Simulation summary

Al2HfN (space group Immm) | PBEsol | bulk modulus: 137 GPa